DFT results

Formula & Space group & System & Theory & Remark & Shortest Si–O bond length, q = +4 [Å] & Shortest Si–O bond length, q = +2 [Å] \\
\hline
alpha-quartz GeO$_{2}$ & P3$_{1}$21 & silicon in an interstitial position (Si$_{\mathrm{i}}$) & HSE06 & the guest may have taken a host atom's site; this charge state isn't settled & 1.58 & 1.59 \\